| compound | case | method | height above the adsorbate-free surface's top heavy atom [Å] |
|---|---|---|---|
| bare, unpassivated (-111) surface of the monoclinic polymorph of ZrO2 | Cl atom (bonded to Ta; Cl-Ta 2.32 Å) of intact adsorbed TaCl5, coverage 0.75 per nm² | r2SCAN+rVV10 | 4.1 |